As1 Co1 Ni1 O6 (P-31c, trigonal), (2-1-12)-oriented surface, half a plane of NiO2 termination above 2 O; r2SCAN meta-GGA; moment within spheres of topmost atoms (Ni): 1.70 μB; moment within spheres of topmost atoms (Co): 1.90 μB
monoclinic iron(III) niobate (P2/c, monoclinic), (011)-oriented surface, O termination above Fe; r2SCAN+U; moment within spheres of topmost atoms (Fe): 3.76 μB
Ge1 Te6 V1 (C2/m, monoclinic), (100)-oriented surface, 2 Te termination above 2 Te and Te; r2SCAN+rVV10; moment within spheres of topmost atoms (V): 1.42 μB
CdCl2-type nickel iodide, (0001)-oriented surface, I termination above Ni; r2SCAN+U+rVV10; moment within spheres of topmost atoms (Ni): 1.52 μB
Gd-Fe-Bi compound Gd6FeBi2 (P-62m, hexagonal), (10-10)-oriented surface, Gd termination above Bi; r2SCAN+rVV10; moment within spheres of topmost atoms (Gd): 7.49 μB; moment within spheres of topmost atoms (Fe): 2.80 μB
ZnMn2Se4 (Fd-3m), (111) surface, ending in half a plane of Mn over Zn; r2SCAN meta-GGA; moment within spheres of topmost atoms (Mn): 4.21 μB
Heusler Rh2MnSn, (111)-oriented surface, half a plane of Mn termination above Rh; r2SCAN meta-GGA; moment within spheres of topmost atoms (Mn): 4.19 μB; moment within spheres of topmost atoms (Rh): 0.16 μB
Mn-Fe-Ga compound MnFeGa (Pnma, orthorhombic), (001)-oriented surface, Mn termination above Ga; r2SCAN meta-GGA; moment within spheres of topmost atoms (Mn): 3.93 μB; moment within spheres of topmost atoms (Fe): 2.78 μB
C20H28CoNa2O26 (P-1, triclinic), (110)-oriented surface, HO3 termination above CH5O; r2SCAN+U+rVV10; moment within spheres of topmost atoms (Co): 2.63 μB
Ti-Mn-Cu compound Ti3Mn2Cu (P4/mmm, tetragonal), (101)-oriented surface, TiMn termination above TiCu; r2SCAN meta-GGA; moment within spheres of topmost atoms (Mn): 3.98 μB; moment within spheres of topmost atoms (Ti): 1.15 μB
nickel hafnium fluoride (NiHfF6) (Fm-3m, cubic), (210)-oriented surface, F (out of NiHfF4) termination above half a plane of F, NiHfF3 (out of NiHfF4) and 2 F; r2SCAN+U; moment within spheres of topmost atoms (Ni): 1.70 μB
strontium manganese oxide (Sr2Mn2O5) (Pbam, orthorhombic), (110)-oriented surface, MnO termination above Sr; r2SCAN+U; moment within spheres of topmost atoms (Mn): 3.18 μB